DFT results

| crystal | symmetry | functional | V/N [A^3/atom] |
|---|---|---|---|
| cubic Li$_{3}$Bi | - | r²SCAN | 19 |
| Ta$_{2}$CdC | P6$_{3}$/mmc | HSE | 15 |